According to HSE06, Va_O–N_O in argutite (germania) (charge +2, spin 1/2, about C2v symmetry) has a total spin population on the Ge atoms of -0.03 electrons, a total spin population on the N atoms of 0.89 electrons and a total spin population on the O atoms of 0.13 electrons.
At the HSE06 level, Oᵢ–Ge_Si in low quartz (silicon dioxide) (charge +2, spin 1, about C1 symmetry) shows a total spin population on the Ge atoms of 0.00 electrons, a total spin population on the O atoms of 1.98 electrons and a total spin population on the Si atoms of 0.02 electrons.